Calculations on the (112) surface of SrCdBi2 (space group I4/mmm) with r2SCAN+rVV10 yield a specific surface energy of 0.71 J m-2.
With r2SCAN, we obtain for the (100) surface of Mn7Pd9 (space group I4/mmm) a specific surface energy of 1.72 J m-2.